Simulation summary

- BaCN2 in R-3m: DFT-HSE06 calculated least direct gap 5.06 eV, density 3.60 g/cm³, energy above competing phases -491 meV/atom; vs expt.: BaCN2 (orthorhombic, Pn21a or Pnma): density 3.11 g/cm³ (single crystal, X-ray density, X-ray diffraction)
- Hg(NH₂)Cl in Pmma: DFT-HSE06 calculated least direct gap 3.95 eV
- Li₂P₂S₆ in C2/m: r2SCAN+D4 calculated least direct gap 2.48 eV
- Cs₂PbS₃ in Cmcm: DFT-HSE06 calculated least direct gap 1.31 eV
- ZnGa₂SiN₄ in I4̄2m: DFT-HSE06 calculated least direct gap 3.95 eV
- K₂LiWSb₃O₁₂ in P312: DFT-HSE06 calculated least direct gap 3.51 eV
- Cs₂GeSbAs in P1̄: DFT-HSE06 calculated least direct gap 1.46 eV
- CsGaOCl2 in Pbcm: DFT-HSE06 calculated least direct gap 5.55 eV